DFT-r2SCAN run on an extra N atom in amorphous Ru37Ta37N26, in one cell, at the highest saddle of the easiest endless path, with nearby atoms Ta 2.00, Ru 2.08, Ru 2.08, Ta 2.32, Ta 2.35 Å away (remark: a learned potential made the glass; no mode is imaginary here, as the unstable one also moves the host) finished: wavenumber of the lowest of three localised nitrogen modes in a rigid host = 169 cm-1, rigid-host ν_vib(N) for the middle of the three modes = 469 cm-1, highest of the three normal-mode frequencies of nitrogen in a rigid host = 604 cm-1